gaseous InF2(OH)⁻ (doublet, anion of: difluoro(hydroxo)indium) was studied in ωB97X-D3(BJ), where its ZPE correction equals 0.416 eV, its minimum harmonic frequency ω_min equals 119 cm⁻¹ and its highest normal-mode frequency (harmonic) equals 3864 cm⁻¹. Within transition-state theory on r2SCAN+rVV10, MoOCl4 adsorbed on NH2/NH3-terminated AlN(0001), with NH2 on 3/4 and NH3 on 1/4 of the topmost Al atoms (1.00 nm² cell, gas at 10 Pa) (remark: not checked against measurements; an electron probably moves on adsorption; the adsorbed molecule is an ion; the polar slab has an unscreened field) is found to have a base-10 logarithm of the equilibrium fractional coverage of the intact adsorbate at 250 °C, without reactions of -5.2. Within RPBE on rescaled PBEsol geometries, the solute Mo on the (0001) surface of Ru [P63/mmc] (unreconstructed, with the B step (close-packed, with a triangular microfacet), on the vicinal (01-19) surface with terraces 10.5 Å wide on average, between A and B steps in turn, one Mo per 8.1 Å of step, with Mo attached to the step as an adatom) is found to have a Mo site moment, m(Mo) of 0.0 μ_B. Within r2SCAN+rVV10, HfO2 (polar orthorhombic Pca2₁) doped with Cr on 12.5% of the cation sublattice and charge-balanced by vacancies on 3.12% of O sites (stress-free, one quasi-random Hf28Cr4O62 cell, single domain, axis 1 the long one and 3 along the polarization as counted from fluorite) (remark: not checked against measurements) is found to have a d33 piezoelectric coefficient of -1.7 pm/V, a d31 piezoelectric coefficient of -1.8 pm/V, a d32 piezoelectric coefficient of -1.9 pm/V, a d15 piezoelectric coefficient of -2.3 pm/V, a d24 piezoelectric coefficient of 5.8 pm/V and a thin-film piezoelectric coefficient d33,f along c, substrate-clamped of -2.87 pm/V.